[GGA-PBEsol] tetragonal AlCu2InSe4 (100) in No. 121, t_film = 14.2 Å: electron affinity (EA) = 4.22 eV
[LDA] Janus SSeSn, 2D form, 1L nanosheet (remark: doubtful): electron affinity (EA) = 5.67 eV